NbCo6Ge3Si3 (P6mm)
functional: PW91
density of states within about 0.4 eV of the Fermi level: 0.654 states/eV per atom